Computed values

1. single molybdenum atom adsorbed on the Mo/Si-terminated (110) facet of C11b-structured MoSi2, unreconstructed: DFT (PBEsol) (remark: not checked against measurements; its lowest form is Mo on Si's site plus Si adatom; this ideal face wouldn't be stable in equilibrium; may not be converged with the cell's size) effective formation energy at 300 °C relative to the stoichiometric bulk crystal 2.04 eV